Simulation summary

Within PBEsol on r²SCAN geometries, the intrinsic SF on (111) in boron nitride (No. 216) is found to have a step in an electron's potential energy across the fault (going towards the cation face) of 0.082 eV.
The deformation-type intrinsic stacking fault (I2) on (0001) in indium nitride (No. 186) (ε_∥ = −2% (biaxial, in-plane, tension positive)) was studied in HSE06 on r²SCAN geometries, where its step in an electron's potential energy across the fault (going towards the cation face) equals -0.161 eV.
Within HSE06 on r²SCAN geometries, the (111) CTB in gallium arsenide (No. 216) (rotation twin, 2% biaxial tensile strain in the plane) is found to have a step in an electron's potential energy across the fault (going towards the cation face) of 0.008 eV.
Within HSE06 on r²SCAN geometries, the hexagonal stacking band of 4 layers on (111) in indium antimonide (No. 216) (for the two interfaces together) (remark: the cell has little or no gap) is found to have a step in an electron's potential energy across the fault (going towards the cation face) of 0.004 eV.
Within HSE06 on r²SCAN geometries, the intrinsic SF on (111) in zinc selenide (No. 216) is found to have a step in an electron's potential energy across the fault (going towards the cation face) of 0.017 eV.
The (0001) I1 intrinsic stacking fault in gallium nitride (No. 186) (stretched by 3% perpendicular to the plane, with the work term for that constant stress included) was studied in HSE06 on r²SCAN geometries, where its step in an electron's potential energy across the fault (going towards the cation face) equals -0.073 eV.
The (0001) I1 intrinsic stacking fault in beryllium oxide (No. 186) (stretched by 3% perpendicular to the plane, with the work term for that constant stress included) was studied in HSE06 on r²SCAN geometries, where its step in an electron's potential energy across the fault (going towards the cation face) equals -0.095 eV.
The I3 (T2) stacking fault on (0001) in AlN (P63mc) was studied in LDA on r²SCAN geometries, where its step in an electron's potential energy across the fault (going towards the cation face) equals -0.559 eV.
Within PBEsol on r²SCAN geometries, the intrinsic stacking fault on (111) in SiC (F-43m) (under 3% compressive strain along the plane's normal, counting the work against that constant stress) is found to have a step in an electron's potential energy across the fault (going towards the cation face) of 0.330 eV.
Within HSE06 on r²SCAN geometries, the extrinsic stacking fault on (0001) in CdS (P63mc) is found to have a step in an electron's potential energy across the fault (going towards the cation face) of -0.123 eV.
Within PBEsol on r²SCAN geometries, the (111) CTB in cadmium telluride (No. 216) (rotation twin, 2% biaxial tensile strain in the plane) is found to have a step in an electron's potential energy across the fault (going towards the cation face) of 0.014 eV.
Within PBEsol on r²SCAN geometries, the twin lamella with a thickness of 3d (d = interplanar spacing) on (111) in aluminum arsenide (No. 216) (for the two interfaces together) is found to have a step in an electron's potential energy across the fault (going towards the cation face) of 0.048 eV.
Within LDA on r²SCAN geometries, the extrinsic stacking fault on (0001) in InAs (P63mc) is found to have a step in an electron's potential energy across the fault (going towards the cation face) of -0.016 eV.
The (111) CTB in gallium antimonide (No. 216) (rotation twin, +3% strain along the plane normal (tension positive), mechanical work at that constant stress taken into account) was studied in LDA on r²SCAN geometries, where its step in an electron's potential energy across the fault (going towards the cation face) equals -0.013 eV.
The intrinsic stacking fault on (111) in BeSe (F-43m) was studied in LDA on r²SCAN geometries, where its step in an electron's potential energy across the fault (going towards the cation face) equals -0.022 eV.
The (0001) I1 intrinsic stacking fault in zinc oxide (No. 186) was studied in HSE06 on r²SCAN geometries, where its step in an electron's potential energy across the fault (going towards the cation face) equals -0.093 eV.
Within LDA on r²SCAN geometries, the (111) CTB in boron arsenide (No. 216) (twinned by rotation, polarity preserved) is found to have a step in an electron's potential energy across the fault (going towards the cation face) of -0.028 eV.
Within LDA on r²SCAN geometries, the (111) CTB in gallium phosphide (No. 216) (rotation twin, +3% strain along the plane normal (tension positive), mechanical work at that constant stress taken into account) is found to have a step in an electron's potential energy across the fault (going towards the cation face) of -0.008 eV.
Within PBEsol on r²SCAN geometries, the coherent twin boundary on (111) in AlSb (F-43m) (a rotation twin, under 3% tensile strain along the plane's normal, counting the work against that constant stress) is found to have a step in an electron's potential energy across the fault (going towards the cation face) of 0.001 eV.
The (111) CTB in zinc sulfide (No. 216) (rotation twin, 2% biaxial tensile strain in the plane) was studied in PBEsol on r²SCAN geometries, where its step in an electron's potential energy across the fault (going towards the cation face) equals 0.021 eV.
The twin lamella with a thickness of 3d (d = interplanar spacing) on (111) in zinc telluride (No. 216) (for the two interfaces together) was studied in PBEsol on r²SCAN geometries, where its step in an electron's potential energy across the fault (going towards the cation face) equals -0.021 eV.
Within LDA on r²SCAN geometries, the hexagonal stacking band of 4 layers on (111) in aluminum phosphide (No. 216) (for the two interfaces together) is found to have a step in an electron's potential energy across the fault (going towards the cation face) of 0.122 eV.
Within PBEsol on r²SCAN geometries, the extrinsic SF on (111) in beryllium telluride (No. 216) is found to have a step in an electron's potential energy across the fault (going towards the cation face) of -0.046 eV.
Within LDA on r²SCAN geometries, the (111) CTB in indium phosphide (No. 216) (rotation twin, +3% strain along the plane normal (tension positive), mechanical work at that constant stress taken into account) is found to have a step in an electron's potential energy across the fault (going towards the cation face) of 0.005 eV.